crystal & space group & case & theory & WF [eV] \\
\hline
tetragonal Ru$_{5}$TaSi$_{4}$ & P4/mmm & (101) surface, 11.4 Å film & DFT-r2SCAN & 4.55 \\
tetragonal Al$_{3}$Pd$_{2}$Nb & P4/mmm & (101) surface, 5.6 Å film & MS-PBEl & 4.37 \\
cubic InZnNiTi & F$\bar{4}$3m & (110) surface, 6.6 Å film & DFT-r2SCAN & 4.55 \\
PtAu4Ag & Cmc21 & (010) surface, 14.8 Å film & rMS-RPBEl & 4.92 \\